Calculated properties

compound	symmetry	theory	atomic volume [Å³/atom]
LaIrSn3	I4mm	LDA	24
LiCo2GaO4	I-42m	PBEsol	11